DFT results

Crystal, Space group, Case, Functional, Remark, Electron affinity [eV], measured
Sr3Si2As4, C2/c, "(001) surface, 12.4 Å film", HSE06 hybrid DFT, -, 2.86, -
ordered Sr0.5Ca0.5TiO3(100) slab, #121, 5.4 Å film, r2SCAN meta-GGA, -, 2.21, -
Pt2Se3Te, -, sheet, rVV10, -, 5.04, -
ordered InSe0.75S0.25, -, "arsenic replacing selenium (site 3 of 3) in a sheet, 1 in 12", r2SCAN meta-GGA, doubtful, 5.54, -
HgZnSSe, Pm, "(010) surface, 10.1 Å film", HSE06 hybrid DFT, -, 4.16, -
InGa4NAs4(11-20) slab, #160, 7.8 Å film, HSE06 hybrid DFT, -, 3.98, -
stishovite (SiO2), #136, "(110)-oriented surface, 8.9 Å film", r2SCAN meta-GGA, -, 3.62, "SiO2 (amorphous): electron affinity = 0.9 eV (300 K, approximate)"
Ba2GaSnAs, P21/m, "(010) surface, 9.2 Å film", HSE06 hybrid DFT, -, 2.98, -
K2NaNbO4(100) slab, #82, 14.3 Å film, vdW-DF2, -, 2.53, -
LaSbO4(001) slab, #15, 4.1 Å film, HSE06 hybrid DFT, -, 2.63, -
In5PAs2Sb2, Imm2, "(100) surface, 8.8 Å film", r2SCAN meta-GGA, -, 3.85, -
MgSnSi2O6, #146, "2D sheet, 1 layer", HSEsol, doubtful, 0.62, -
PuCl3(0001) slab, #176, 8.3 Å film, PBEsol+U+SOC, -, 3.82, -
Mg2Sc2MnS6(110) slab, #12, 5.2 Å film, HSE06 hybrid DFT, -, 3.49, -
H3CdSI3, #1, "2D sheet, 2 layers", HSE06+D3, doubtful, 2.78, -
γ-H4NBr, P4/nmm, "sheet, 2 layers", HSE06+D3, -, 2.31, -
Cs2RbI3(100) slab, #71, 10.6 Å film, HSE12s, -, 1.53, -
InGa2As2Sb(010) slab, #8, 6.3 Å film, HSE06 hybrid DFT, -, 4.43, -
AlSiP3(100) slab, #62, 8.8 Å film, HSEsol, "doubtful: the cells may differ in a second way, such as a distortion that only some of them made, so their differences needn't come from the stated change", 4.20, -
TaGaOCl4, #5, "2D sheet, 2 layers", r2SCAN+rVV10, -, 5.03, -
BeZnS2(010) slab, #8, 3.6 Å film, BEEF-vdW, -, 3.11, -
NiWO4, P2/c, "(010) surface, 5.6 Å film", HSE06 hybrid DFT, not the ground state, 5.01, -
Al2S2Se, #12, "2D sheet, 4 layers", r2SCAN+D3(BJ), -, 3.62, -
BaMg2O3(100) slab, #71, 8.9 Å film, r2SCAN meta-GGA, -, 1.46, -
LaPbO2Cl(010) slab, #11, 8.2 Å film, WC, -, 2.06, -
HfSn2S3Se3, -, 2D sheet, r2SCAN meta-GGA, doubtful, 5.50, -
Bi3Sb3S2Te7, #1, "2D sheet, 1 layer", optB86b-vdW, doubtful, 4.35, -
chalcopyrite Ga0.5Al0.5As(110) slab, #122, 10.0 Å film, WC, -, 4.39, -
CaMg2AsSb(11-20) slab, #156, 9.0 Å film, r2SCAN+rVV10, -, 3.02, -
PbZrF6, -, "(110)-oriented film, about 9 Å thick, with H for the outermost F", WC, -, 3.12, -
RbNaMgO2, -, "(001)-oriented film, about 9 Å thick (on the ordered crystal's own axes), with Tl for the outermost Rb", r2SCAN meta-GGA, -, 1.84, -
Pb3Sn2Se2Te3(100) slab, #12, 19.1 Å film, DFT-LDA, -, 4.39, -